First-principles data

## GaN, Li substitutional on Ga (Li_Ga), charge -1, spin 1/2, about C3v symmetry, nucleus: Ga with 4 N at 1.93 to 1.96 Å, 1.94 Å from the atom with the most spin, mean of 3 alike
PBEsol on HSE06 geometries results
remark: the isotropic part lacks core polarization
isotropic ⁶⁹Ga hyperfine coupling a: -67.4 MHz
axial ⁶⁹Ga hyperfine coupling b (A∥ = a + 2b): -1.08 MHz